Simulation summary

Sc2O2(SeO3) (P21/c), (21-1) surface by r2SCAN → surface energy γ 0.77 J/m²
Sc2Te (scandium telluride) (Pnma, orthorhombic), (001) slab by r2SCAN → surface energy γ 0.98 J/m²
PdTe (palladium telluride) (P42/m, tetragonal), (110) slab by r2SCAN+rVV10 (remark: perhaps lowered by a distortion) → surface energy γ 0.71 J/m²
YB12 (yttrium boride) (Fm-3m, cubic), (111) slab by r2SCAN+rVV10 → surface energy γ 3.30 J/m²
Cu2ZnGeTe3S (Cm), (001) surface by r2SCAN → surface energy γ 0.39 J/m²
Pr-Ir-Al compound Pr2Ir3Al (R-3m, rhombohedral), (20-25) slab by r2SCAN → surface energy γ 1.50 J/m²
Al2SbP (P-4m2), (100) surface by r2SCAN → surface energy γ 0.72 J/m²
Nb2Fe3Al (P63/mmc), (20-23) surface by r2SCAN → surface energy γ 2.69 J/m²
Y15VO16(O2)8 (Cm, monoclinic), (110) slab by r2SCAN (remark: may be polar) → surface energy γ 0.89 J/m²
Zr-Fe-Bi compound Zr6FeBi2 (P-62m, hexagonal), (21-30) slab, no spin by LDA → surface energy γ 1.50 J/m²
pyrochlore Nd2Sn2O7, (331) slab by r2SCAN (remark: may be polar) → surface energy γ 1.59 J/m²
Zr4PtGa (I422), (001) surface by r2SCAN → surface energy γ 1.79 J/m²
CsYCdTe3 (cesium yttrium cadmium telluride) (Cmcm, orthorhombic), (041) slab by r2SCAN → surface energy γ 0.30 J/m²
Co-Ni-Ga compound CoNiGa2 (P4/mmm, tetragonal), (102) slab by r2SCAN → surface energy γ 1.43 J/m²
CrTi7(CO3)16 (P-1, triclinic), (01-1) slab by r2SCAN → surface energy γ 0.79 J/m²
LuMg4Al3Cr4S16 (P2/m, monoclinic), (001) slab by r2SCAN → surface energy γ 0.73 J/m²
La2IrCu3 (Fmmm), (110) surface by r2SCAN → surface energy γ 1.02 J/m²
face-centered cubic Ru, (111) slab by r2SCAN → surface energy γ 2.56 J/m²
Zr5Sb3O (P63/mcm, hexagonal), (10-11) slab by r2SCAN → surface energy γ 1.07 J/m²
Pd8In2S (palladium indium sulfide) (P4/mmm, tetragonal), (001) slab by r2SCAN → surface energy γ 0.94 J/m²
ordered Mg0.5Cd0.5O (I-42d, tetragonal), (112) slab by r2SCAN → surface energy γ 1.43 J/m²
SrSeO3 (P21/m, monoclinic), (11-1) slab by r2SCAN → surface energy γ 0.33 J/m²
K2UF6 (P-62m), (10-11) surface by r2SCAN+rVV10 → surface energy γ 0.54 J/m²
Ag4Mn3O8 (R32), (11-20) surface by r2SCAN+U (remark: may be polar) → surface energy γ 1.05 J/m²
CaSnO3 (Pnma), (140) surface by r2SCAN → surface energy γ 1.51 J/m²
W-Fe compound WFe2 (P63/mmc, hexagonal), (20-21) slab by r2SCAN → surface energy γ 2.97 J/m²
tetragonal CsPb2Cl5 (I4/mcm), (211) surface by r2SCAN+rVV10 → surface energy γ 0.34 J/m²
Mg2AgIn (P4/mmm), (103) surface by r2SCAN (remark: perhaps lowered by a distortion) → surface energy γ 0.67 J/m²
BaPt5 (P6/mmm), (21-30) surface by r2SCAN → surface energy γ 1.49 J/m²
ordered MgTe0.8Se0.2 (P3m1, trigonal), (10-10) slab by r2SCAN+rVV10 → surface energy γ 0.44 J/m²
TiMoC2 (titanium molybdenum carbide) (R-3m, rhombohedral), (10-14) slab by r2SCAN+rVV10 → surface energy γ 1.76 J/m²
NiSi64 (nickel silicide) (R-3m, rhombohedral), (0001) slab, no spin by r2SCAN (remark: may be polar) → surface energy γ 1.64 J/m²